DFT results

r²SCAN predicts that TaPt9Cu2 (P4/mmm) has a lattice parameter a of 3.913 angstrom and a length of lattice vector c of 11.62 angstrom.
SOGGA gives a neutral Cu-on-Co antisite defect in Ru$_2$CoCu (P$\bar{6}$m2) (36-site supercell, all Δμ = 0 relative to the elemental phases) (remark: doubtful: it includes the strain energy of another functional's geometry) an energy of formation of 0.86 eV.
When undoped InN (wurtzite, P63mc) is measured, the band gap is 0.7 eV (298 K, approximate). M05-2X predicts that Bi incorporated on the In sublattice in InN (site fraction 1/18) has a computed largest energy gap near the Fermi level of 2.726 eV and a computed energy separation between the highest filled and lowest empty states of 2.726 eV.
HSE06 predicts that Sc$_2$CoSi$_2$ (P4/mbm) (remark: doubtful: it includes the strain energy of another functional's geometry) has a formation energy from the elements of -0.69 eV/atom.
OFR2 predicts that Sb substituting for Ge (8-fold site) in Pd25Ge9 (P-3) (1 in 9) (remark: doubtful: it includes the strain energy of another functional's geometry) has a substitution energy E$_{sub}$ of 0.34 eV.
HSEsol gives the La$_2$Pd$_6$B (0001) surface (R$\bar{3}$m) (5.1 Å thick film) a computed E$_{gap}$ of 0.00 eV.
HISS gives a sheet of FePb2C6N6 (P-3) (1 layer) a computed E$_g$^dir of 5.322 eV.
r2SCAN+rVV10 predicts that the (100) surface of VPt3 (P21/m) (9.4 Å film) has a workfunction of 5.44 eV.
PET-OMat-S (machine-learned potential) gives a neutral Mg-on-Rh antisite defect in Mg$_6$RhPt (C2/m) (32-site supercell, all Δμ = 0 relative to the elemental phases) an energy of formation of 1.08 eV.
HSE06+D3(BJ) predicts that Br2Ca2FH (P-4m2) has an incompressibility of 34 GPa.
GGA-PBEsol predicts that the TaIrCo (10$\bar{1}$0) surface (P6$_3$/mmc) (3.7 Å thick film) has a density of states N(E) averaged over approximately E$_F$ ± 0.2 eV of 0.922 states/eV per atom.
PET-OMat-S (machine-learned potential) gives CrCoNiPt (Pmmm) a V/N of 12.4 Å³/atom.
GGA-PBEsol predicts that Ba4Sr2Ca3 (C2/m) has a density of states N(E) averaged over approximately E$_F$ ± 0.2 eV of 1.441 states/eV per atom.
r²SCAN gives Zr$_3$TiPt$_4$Pd$_8$ (I4/mmm) a V/N of 15.8 Å³/atom.
v2-sregTM predicts that a neutral Pd-on-Se antisite defect in padmaite (PdBiSe) (24-atom host supercell) has a density of states N(E) averaged over approximately E$_F$ ± 0.4 eV of 0.416 states/eV per atom.
PET-OMat-S (machine-learned potential) predicts that Ba$_2$CdAsP (Ima2) has an incompressibility of 37 GPa.
r²SCAN predicts that HfFe2Ge (Fm-3m) (remark: without LO-TO splitting) has a maximum zone-center phonon frequency (no LO-TO splitting) of 282 1/cm.
rVV10 gives the PuNiC$_2$ (010) surface (Amm2) (9.0 Å thick film) a magnetization M of 1.38 Bohr magnetons per atom.
rVV10 gives Zn incorporated on the Ga sublattice (site 2 of 4) in Ga$_4$Al$_4$TeSe$_7$ (P3m1) (site fraction 1/16) a substitution energy E$_{sub}$ of 0.65 eV.
HSE06 predicts that Ag incorporated on the Cu sublattice in ScCu$_4$In (F$\bar{4}$3m) (site fraction 1/16) has a density of states N(E) averaged over approximately E$_F$ ± 0.4 eV of 0.195 states/eV per atom.
HISS predicts that a neutral Zn-on-S antisite (site 4 of 4) in Mg2Zn3S4Se (Imm2) (30-atom cell) has a computed largest energy gap near the Fermi level of 1.247 eV and a computed energy separation between the highest filled and lowest empty states of 1.097 eV.
LDA predicts that As substituting for S in K2Li2SSe (P4mm) (1 in 4) has a computed largest energy gap near the Fermi level of 1.778 eV and a computed energy separation between the highest filled and lowest empty states of 0.000 eV.
r²SCAN predicts that Be incorporated on the Te sublattice in gamma-TeO$_2$ (P2$_1$2$_1$2$_1$) (site fraction 1/8) has a substitution energy E$_{sub}$ of -1.88 eV.
r²SCAN gives CaTi$_2$In$_2$Ga$_2$ (Imm2) a ρ$_{calc}$ of 5.996 g/cm3, an average nearest-neighbour interatomic distance of 2.837 angstrom, a lattice parameter a of 5.468 angstrom, a b-axis lattice constant of 7.176 angstrom, a length of lattice vector c of 7.128 angstrom and a mean Ga–neighbor distance (11 nearest neighbors) of 3.004 angstrom.